Formula  Symmetry  Case  Method  Remark  Result
CdCsPrTe3  Cmcm  -  hybrid DFT (HSE06)  4f levels left out  calculated band gap 2.14 eV
O6PaV3  R3  -  hybrid DFT (HSE06)  -  calculated band gap 1.23 eV
ordered Mg0.5Cd0.5Te0.75Se0.25  C2  -  G₀W₀@r²SCAN  -  complexity factor of the holes by G0W0 1.1; hole mass by G0W0, in the lightest direction 0.47 mₑ; hole mass by G0W0, in the heaviest direction 1.21 mₑ; assured complexity factor of the holes by G0W0 1.1; assured density-of-states mass of the holes by G0W0 0.73 mₑ
AlInS2Se  Cmc2_1  -  DFT (r2SCAN)  -  mean electron effective mass 0.45 m_e
F3O4PSn3  R3  -  MPB, on r²SCAN with the gap of HSE06  -  least pitch of two waveguides at 450 nm 1010 nm
ZnIn2Se4  I-4  (110) surface  r²SCAN+rVV10  may be polar  surface energy 0.69 J/m2
β-NNbO  -  -  r²SCAN+rVV10  -  formation energy -2.06 eV/atom
Cr5RuV6  Immm  -  DFT (r2SCAN)  -  formation energy -0.10 eV/atom